Computed values

MgZn5CdO7 in Cm was studied in PBEsol, where its V/N equals 12.3 Å³ per atom. Within r²SCAN, Cu₂HfS₃ in #11 is found to have a m_h* (harmonic average over directions) of 0.567 m_e. Ca₂Rh₃Cd in #166 was studied in PBEsol, where its c33 equals 190.9 GPa, its c44 equals 40.40 GPa, its Poisson's ratio (Hill) equals 0.330, its longitudinal sound velocity v_l (polycrystalline) equals 4.769 km/s, its v_t (polycrystal) equals 2.403 km/s and its Θ_D (elastic) equals 303.3 K. BaTa₂O₆ in #162 (+1.6% isotropic strain within the (0001) plane) was studied in HSE06, where its calculated band-gap energy equals 5.64 eV. When unstrained BaTa2O6 (orthorhombic) is measured, the band gap is 4.1 eV. K2MgH4 in I4/mmm was studied in PBEsol (remark: without LO-TO splitting), where its top zone-centre optical mode equals 1195 cm-1. Within LDA (VWN), IrAg2CuAl4 in P3m1 is found to have a calculated band-gap energy of 0.00 eV. Within rVV10, Mo₂SSe₂Te in #160 ((0001) in-plane biaxial strain of +2.4%, no out-of-plane cell relaxation) is found to have an energy difference ΔE with respect to the unstrained lattice of 14.84 meV/atom and a mean in-plane normal stress in the tension-positive convention of 4.351 GPa. KNa2SbSeS3 in Cm was studied in HSE06, where its calculated band-gap energy equals 3.01 eV. CsBrCl2 in R-3m was studied in PBEsol (remark: without LO-TO splitting), where its top zone-centre optical mode equals 274 cm-1. Within SG4, Zn₃Ga₂Se₆ in #146 (uniaxial [0001] strain of +1%) is found to have an energy difference ΔE with respect to the unstrained lattice of 0.584 meV/atom and a uniaxial stress (tension positive) of 0.917 GPa. Within r²SCAN, TeO₃ in #167 (-2% isotropic strain within the (0001) plane) is found to have a softest optical mode frequency at q = 0 (negative if unstable) of 226.8 cm-1, a directionally averaged lattice thermal conductivity κ_L at 300 K of 66.92 W/m·K, a lattice thermal conductivity κ_⊥ (normal to c) at 300 K of 56.19 W/m·K, a lattice thermal conductivity κ_L along c at 300 K of 88.39 W/m·K and a κ_l,avg (300 K, no isotope scattering) of 69.71 W/m·K. AgLa₂C₃O₉F in #187 was studied in r²SCAN, where its V/N equals 12.4 Å³ per atom. Within mBEEF, Rb5K3S4 in Pm is found to have an electron band mass of 0.37 m_e. K₃ClI₂ in #164 was studied in r²SCAN, where its V/N equals 39.7 Å³ per atom. Ni5Al3 in Cmmm was studied in PBEsol, where its V/N equals 11.3 Å³ per atom. HfSn₂S₄Se₂ in #8 (+1.2% isotropic strain within the (001) plane) was studied in r2SCAN+D3(BJ), where its V/N equals 24.5 Å³ per atom.